Computed values

* hafnium disilicide (Cmcm), unsupported 0.73-nm-thick nanosheet with (001) faces, made, 4 atomic layers: RPBE on rescaled r2SCAN geometries g(E_F), electronic density of states per atom at the Fermi level 0.376 states/(eV atom)
* rhodium aluminide (Pm-3m), randomly distributed substitutional Si on Al sites, 2.8 per 100 lattice sites, or 6% of the Al sites: GGA-PBEsol g(E_F), electronic density of states per atom at the Fermi level 0.34 states/(eV atom)
* zirconium disilicide (Cmcm), freestanding [001]-oriented nanowire, 0.42 nm in diameter,, 3 atoms per repeat, as ZrSi2: r²SCAN (remark: magnetic here, unlike the bulk, perhaps spuriously; another spin state competes) g(E_F), electronic density of states per atom at the Fermi level 0.589 states/(eV atom)
* silver (Fm-3m), unsupported 0.71-nm-thick nanosheet with (111) faces, made, 3 atomic layers, with 6.9 N atoms/nm² adsorbed in an ordered layer on the top face: RPBE on rescaled r2SCAN geometries DOS at E_F per conductor atom 0.365 states/(eV atom)